At the r2SCANh level, Sr3Ga4O6S3 (P312) shows a magnetic moment per atom of 0.0 Bohr magnetons per atom.